Task: estimate the r2SCAN result for an In atom (neighbours O at 2.12, 2.16, 2.17, 2.25, 2.38 and 2.39 Å; nearest metal Zn at 3.20 Å; 4.92 Å from the defect) at an O vacancy (charge +1; the missing O was bonded to 1 Ga and 3 Zn; nearest metals Zn at 1.8 Å, Zn at 1.9 Å, Zn at 2.6 Å, Ga at 3.0 Å and In at 3.4 Å) in amorphous InGaZnO4 (remark: not checked against measurements; a learned potential made the glass; this method's Ga and In couplings were 30 to 70% too small in two measured radicals; the isotropic part lacks core polarization; this form is never the stable one in HSE06).
Answer: ¹¹⁵In Fermi contact hyperfine coupling 63.4 MHz, A_min(¹¹⁵In) (hyperfine principal value of smallest magnitude) 62.9 MHz, A_mid(¹¹⁵In) (hyperfine principal value of intermediate magnitude) 63.1 MHz and largest-magnitude eigenvalue of the In-115 hyperfine matrix 64.2 MHz

Task: estimate the HSE06 on r²SCAN geometries result for an In atom (neighbours O at 2.03, 2.14, 2.18, 2.23, 2.26 and 2.55 Å; nearest metal Ga at 2.86 Å; 4.3 Å from the defect) at an O vacancy (charge +1; the missing O was bonded to 2 Ga and 1 Zn; nearest metals Ga at 1.5 Å, Ga at 1.8 Å, Zn at 2.0 Å, In at 3.2 Å and Zn at 3.2 Å) in amorphous In-Ga-Zn-O (In:Ga:Zn = 1:1:2) (remark: not checked against measurements; a learned potential made the glass; the structure isn't a minimum in HSE06; this method's Ga and In couplings were 30 to 70% too small in two measured radicals; the isotropic part lacks core polarization; this form is never the stable one in HSE06).
Answer: ¹¹⁵In Fermi contact hyperfine coupling 47.4 MHz, A_min(¹¹⁵In) (hyperfine principal value of smallest magnitude) 46.3 MHz, A_mid(¹¹⁵In) (hyperfine principal value of intermediate magnitude) 46.5 MHz and largest-magnitude eigenvalue of the In-115 hyperfine matrix 49.5 MHz